## AcAgS2 (P-421m)
r2SCAN+rVV10 results
cell volume per atom: 27 Å³ per atom